{"formula": "TaNb2Au6Pb3", "sg": "#65", "case": "on the lattice of TaNb2Au6Ga3", "xc": "r²SCAN", "⟨d_NN⟩ [Å]": 2.806, "average distance from the Pb site to its 12 nearest neighbors [Å]": 2.963}
{"formula": "NiSi2", "sg": "Fm-3m", "case": "+4.5% shear strain between [110] and [001]", "xc": "r²SCAN", "⟨d_NN⟩ [Å]": 2.305, "shortest bond length from Ni to its first coordination sphere [Å]": 2.305, "distance from nickel to the furthest atom in its first coordination sphere [Å]": 2.357}
{"formula": "NiTeSe4", "sg": "P-1", "case": "on the lattice of PtTeSe4", "xc": "rVV10", "⟨d_NN⟩ [Å]": 2.551, "average distance from the Ni site to its 6 nearest neighbors [Å]": 2.501}
{"formula": "Ge3SSe5", "sg": "P3m1", "case": "on the lattice of Sn3SSe5", "xc": "rVV10", "⟨d_NN⟩ [Å]": 2.696, "average distance from the Ge site to its 6 nearest neighbors [Å]": 2.702}
{"formula": "epsilon-molybdic anhydride", "case": "+4.5% biaxial strain in the (001) plane, other dimensions held", "xc": "r²SCAN+rVV10", "⟨d_NN⟩ [Å]": 1.767, "shortest bond length from O to its first coordination sphere [Å]": 1.672, "distance from oxygen to the furthest atom in its first coordination sphere [Å]": 2.003}
{"formula": "beta-gallium mononitride", "case": "+2.25% uniaxial strain along [111], other dimensions held", "xc": "r²SCAN", "⟨d_NN⟩ [Å]": 1.962, "shortest bond length from Ga to its first coordination sphere [Å]": 1.962, "distance from gallium to the furthest atom in its first coordination sphere [Å]": 1.980}
{"formula": "AlGa", "sg": "R-3m", "case": "on the lattice of MgGa", "xc": "PBEsol", "⟨d_NN⟩ [Å]": 2.887, "average distance from the Al site to its 12 nearest neighbors [Å]": 3.000}
{"formula": "Hg2GeTe4", "sg": "#82", "case": "+3.38% shear strain between [001] and [100]", "xc": "HSE06", "⟨d_NN⟩ [Å]": 2.675, "shortest bond length from Te to its first coordination sphere [Å]": 2.599, "distance from tellurium to the furthest atom in its first coordination sphere [Å]": 2.866}